Calculated properties

When a single gas-phase pair of neutral Ti and Cd atoms (lowest electronic state found, spin-unrestricted) is calculated with scalar-relativistic r2SCAN, the expectation value of S² at a separation of 0.7 Å is 6.02, the expectation value of S² at a separation of 0.8 Å is 6.03, the expectation value of S² at a separation of 0.9 Å is 6.03, the expectation value of S² at a separation of 1 Å is 6.03, the expectation value of S² at a separation of 1.1 Å is 6.03 and the expectation value of S² at a separation of 1.2 Å is 6.03.

We ran scalar-relativistic r2SCAN on a single gas-phase pair of neutral Sc and Co atoms (lowest electronic state found, spin-unrestricted) and found that its expectation value of S² at a separation of 1.1 Å is 0.00, its expectation value of S² at a separation of 1.2 Å is 0.00, its expectation value of S² at a separation of 1.3 Å is 0.00, its expectation value of S² at a separation of 1.4 Å is 0.01, its expectation value of S² at a separation of 1.5 Å is 0.01 and its expectation value of S² at a separation of 1.6 Å is 0.00.